PBE+D3 run on rocksalt PbTe finished: ΔHf = -0.38 eV atom⁻¹ [experiment: formation enthalpy = -69.45 kJ/mol (298 K)]